Within ωB97X-D3(BJ), the homogeneous gas reaction SiH(CH3)3 + Cl → Si(CH3)3 + HCl (abstraction by Cl) is found to have a length of the newly formed Cl–H bond in the second product of 1.28 Å, a MBO(Cl–H) for the new bond in the second product of 0.99 and a Hirshfeld charge on Cl in the second product of -0.13 e.

Within ωB97X-D3(BJ), the gas-phase abstraction Nb(CH3)3Cl2 + Cl → Nb(CH2)(CH3)2Cl2 + HCl is found to have a length of the newly formed Cl–H bond in the second product of 1.28 Å, a MBO(Cl–H) for the new bond in the second product of 0.99 and a Hirshfeld charge on Cl in the second product of -0.13 e.